DFT results

## CoPd₂Al₃ [#123]
r2SCAN results
formation energy: -0.77 eV/atom

## Ti₂Te [#139]
HSE06 results
remark: doubtful: it includes the strain energy of another functional's geometry
formation energy: -0.47 eV/atom

## ordered ZnS₀.₂₅Se₀.₇₅ [#8]
SevenNet-0 (machine-learned potential) results
formation energy: -0.74 eV/atom

## CsTaAsPO₈ [#8]
LDA results
remark: doubtful: it includes the strain energy of another functional's geometry
formation energy: -2.40 eV/atom

## Pd8Cd3Ga [P1]
r2SCAN+D3(BJ) results
formation energy: -0.43 eV/atom

## TaNb₂Ag₆ [#166]
vdW-DF-C09 results
remark: doubtful: it includes the strain energy of another functional's geometry
formation energy: 0.25 eV/atom

## TeSO4 [Ima2]
HSE06 results
formation energy: -1.05 eV/atom

## Zr₂TiN [#194]
BEEF-vdW results
remark: doubtful: it includes the strain energy of another functional's geometry
formation energy: -0.78 eV/atom